Pca2₁ ZrO₂ with Sc on 12.5% and W on 6.25% of the cation sites, stress-free, one quasi-random Zr26Sc4W2O64 cell | LDA (remark: not checked against measurements) | K_VRH 205 GPa | GH 104 GPa
amorphous In-Ga oxide (In:Ga = 1:2), O atom (bonded to 2 In and 2 Ga; to 1 In and 2 Ga without the defect; 3.24 Å from the defect) at an O vacancy (charge 0; the missing O was bonded to 2 In and 1 Ga; nearest metals Ga at 1.6 Å, In at 1.7 Å, In at 2.7 Å, In at 2.9 Å and Ga at 3.4 Å) | r²SCAN (remark: not checked against measurements; a learned potential made the glass; with the core hole its sign may differ) | O 1s binding energy shift in the initial-state approximation, relative to the O mean in the pristine film 0.55 eV | initial-state oxygen 1s core-electron binding energy minus that of the same atom without the defect 0.11 eV
fluorinated anatase TiO2(101), with 5.2 terminal F and 5.2 bridging F per nm², O atom (in Cl2MoO2; bonded to Mo) of reacted MoO2Cl2 (turned into Cl2FMoO2 (with F from the slab, on F and Ti)), coverage 0.86 per nm² | r²SCAN ΔSCF on r²SCAN+rVV10 geometries (remark: not checked against measurements; other products may be lower) | ΔBE(O 1s) vs. O bonded to Mo in MoO₂Cl₂(g) 0.19 eV | O 1s CLS in the initial-state approximation, relative to O bonded to Mo in isolated MoO₂Cl₂ molecules 1.75 eV | core-hole screening part of the O 1s CLS relative to O bonded to Mo in an isolated MoO₂Cl₂ molecule -1.56 eV
amorphous In-Ga-Zn-O (In:Ga:Zn = 10:1:1), O atom (bonded to 3 In; 3.18 Å from the defect) at interstitial H (charge +1; as a hydroxyl; nearest metals Zn at 2.5 Å, In at 2.7 Å, In at 2.8 Å, In at 2.8 Å and In at 3.4 Å) | LAK on r²SCAN geometries (remark: such values missed their lab check; a learned potential made the glass) | ¹⁷O QCC (C_Q) 4.23 MHz
bare MgO(100) surface, reaction AlMe3 → AlMe2* + Me* (dissociative adsorption), 1.41 nm² cell | transition-state theory on r²SCAN+rVV10 (remark: this method missed its lab check on barriers) | log10(k/s⁻¹) from the adsorbed state at 100 °C -15.2 | log10(k/s⁻¹) from the adsorbed state at 200 °C -9.1 | log10(k/s⁻¹) from the adsorbed state at 300 °C -5.2 | log10(k/s⁻¹) from the adsorbed state at 400 °C -2.4
Ta₂N in P-31m, Hf diffusion by exchange with a vacancy, on Ta's site, paired with a vacancy of Ta | r²SCAN (remark: this method missed its lab check) | Q at fixed vacancy concentration 3.69 eV
Ge₄Se₃S in P-1, Ta-on-Ge substitution (Ta_Ge), an ordered alloy, on the 2i site with 1 S + 2 Se neighbours at a mean 2.53 Å | DD-RSH-CAM | minimum Ta–S interatomic distance in charge state +3 2.21 Å | off-center distance of the Ta dopant, charge state +3 0.50 Å | minimum Ta–S interatomic distance in charge state +2 2.37 Å | off-center distance of the Ta dopant, charge state +2 0.47 Å | minimum Ta–S interatomic distance in charge state +1 2.47 Å | off-center distance of the Ta dopant, charge state +1 0.55 Å
In_Al defect near the interface between amorphous Al₂O₃ and the amorphous In₃GaZn₂O₈ beneath it, 2.0 Å into the amorphous Al2O3 from interface 2, at a site bonded to 4 O | HISS (remark: one site in one model; shallow levels aren't counted) | charge state stable throughout the band gap of amorphous In₃GaZn₂O₈ 0.00 e
α-Ga2O3 (R-3c) with Mo on 6.25% of the Ga sites (2.6×10²¹ cm⁻³), periodic array of neutral dopants, at the undoped r2SCAN lattice, no spin-orbit coupling | TASK on r²SCAN geometries (remark: not checked against measurements) | theoretical mean in-gap impurity-band position ⟨EIB⟩ − E_VBM (majority spin) 3.01 eV | theoretical energy of the in-gap impurity band bottom in the majority-spin channel with respect to the valence band edge 2.95 eV | theoretical upper edge of the majority-spin impurity band in the gap, measured from the valence band maximum 3.12 eV | occupation of the spin-up (majority) impurity band in the bandgap 100 % | proportion of the impurity-induced majority-spin gap states residing on molybdenum 79 % | weight on the first coordination shell of Mo of the majority-spin impurity band (IB) within the bandgap 13 %
amorphous In-Ga-Zn-O (In:Ga:Zn = 1:3:6), O atom (bonded to 1 Ga and 3 Zn; 2.57 Å from the defect) at an O vacancy (charge 0; the missing O was bonded to 1 In, 1 Ga and 2 Zn; nearest metals Zn at 1.6 Å, Zn at 1.7 Å, In at 2.2 Å, Ga at 2.4 Å and Zn at 2.8 Å) | r²SCAN (remark: not checked against measurements; a learned potential made the glass; with the core hole its sign may differ) | O 1s binding energy shift in the initial-state approximation, relative to the O mean in the pristine film 0.32 eV | initial-state oxygen 1s core-electron binding energy minus that of the same atom without the defect 0.43 eV
bixbyite In₂O₃, complex of a Mg-on-In substitution and a N-on-O substitution (Mg_In–N_O), charge +1, spin 1/2, on the In site with 6 O at a mean 2.19 Å, about C1 symmetry, nucleus: In with 5 O at 2.16 to 2.20 Å and 1 N at 2.27 Å, 2.27 Å from the atom with the most spin | HSE06 (remark: the isotropic part lacks core polarization) | A_iso(¹¹⁵In) -114 MHz | axial hyperfine parameter b for indium-115 (with A∥ = a + 2b) 3.56 MHz
diamond (100) surface, initially bare with (2×1) symmetric dimers, with 11.9 × 10¹⁴ Cl atoms/cm² adsorbed, reaction Cl(g) → Cl(surface), 1.01 nm² cell | HSE06//r²SCAN+rVV10 (remark: r2SCAN+rVV10 missed its lab check on metals; r2SCAN+rVV10's magnetism here may be an artefact) | cumulative average reaction energy up to this coverage, starting from zero -2.50 eV
monoclinic HfO2(001) between Ti3AlC(001) electrodes, added Si atom (bonded to 4 O at 1.63 to 1.67 Å; 2.9 Å into the monoclinic HfO2(001) from the electrode's outer plane) at Si on Hf's site (2.9 Å into the monoclinic HfO2(001) from the electrode's outer plane) in a stack | LAK ΔSCF on r²SCAN geometries (remark: atoms' shifts narrowly missed their lab check; one small model of the interface; the stack's own moments are left out; the oxide's binding energies are probably too high) | Si 2p core-electron binding energy (CEBE) from the Fermi level, with one-line calibration to experiment 103.81 eV
monoclinic Ga₂O₃, complex of an In-on-Ga substitution and a Mg-on-Ga substitution (In_Ga–Mg_Ga), charge 0, spin 1/2, on the Ga site with 6 O at a mean 2.00 Å and the Ga site with 6 O at a mean 2.00 Å, about C1 symmetry, nucleus: Ga with 4 O at 1.81 to 1.91 Å, 1.91 Å from the atom with the most spin | DD-PBE0 on HSE06 geometries (remark: the isotropic part lacks core polarization) | ⁶⁹Ga isotropic hyperfine coupling -77.1 MHz | ⁶⁹Ga anisotropic hyperfine parameter b (A∥ = a + 2b) 2.25 MHz
β-Si3N4(0001) with 6.0 NH2 and 6.0 NH per nm², band of the Si-N stretch of NH bonded to Mo and Si (mixed with the Si-N stretch of NH2 bonded to Si; Mo-N stretch of NH bonded to Mo and Si; one mode per cell) at the reacting site after the step N-H* + Mo(NtBu)2(NMe2)2 → N-Mo(NtBu)2(NMe2)* + HNMe2, 1.5 nm² cell | PBEsol (remark: such values missed their lab check in r2SCAN+rVV10; the product may have lower forms) | ν̃_harm 864 1/cm
an extra Mg atom in amorphous Ti42C17N41, relaxed from the largest voids, mean over sites | r²SCAN (remark: this method missed its lab check; a learned potential made the glass; single hops understate the barrier to diffusion) | solution energy at the easiest hop's saddle against bulk Mg 0.17 eV